rock-salt TiN (space group Fm-3m), +0.75% uniaxial strain along [110] by PET-OMAD-S (machine-learned potential) => energy difference ΔE with respect to the unstrained lattice 0.615 meV per atom, uniaxial stress (+ tensile, − compressive) 2.827 GPa
NiSi3P4 (space group I-42m), +4.5% uniaxial strain along [110] by PET-OMAD-S (machine-learned potential) => energy difference ΔE with respect to the unstrained lattice 12.46 meV per atom, uniaxial stress (+ tensile, − compressive) 5.176 GPa
Mn2GaAlGe2 (space group P4mm), -1.6% biaxial strain in the (110) plane by MACE-MPA-0 (machine-learned potential) => energy difference ΔE with respect to the unstrained lattice 5.252 meV per atom, mean in-plane normal stress in the tension-positive convention -3.651 GPa
orthorhombic CoAg2Cu (space group #40), uniaxial ε_[010] = +2%, ε_⊥ = 0 by SevenNet-l3i5 (machine-learned potential) => energy difference ΔE with respect to the unstrained lattice 2.377 meV per atom, uniaxial stress (+ tensile, − compressive) 2.481 GPa
orthorhombic Ga2PAs (space group #31), biaxial ε_∥ = +2%, (001) plane by PBEsol => energy difference ΔE with respect to the unstrained lattice 6.214 meV per atom, mean in-plane normal stress in the tension-positive convention 2.358 GPa
NaCl-type TlI, biaxial ε_∥ = +0.5%, (001) plane by WC => energy difference ΔE with respect to the unstrained lattice 0.388 meV per atom, mean in-plane normal stress in the tension-positive convention 0.294 GPa
monoclinic Hf6CN5 (space group #12), ε_[100] = -0.8%, uniaxial by PET-OMAD-S (machine-learned potential) => energy difference ΔE with respect to the unstrained lattice 1.163 meV per atom, uniaxial stress (+ tensile, − compressive) -4.079 GPa
TaW2 (space group Fmmm), -0.75% uniaxial strain along [010] by EAM (force field) => energy difference ΔE with respect to the unstrained lattice 0.959 meV per atom, uniaxial stress (+ tensile, − compressive) -2.483 GPa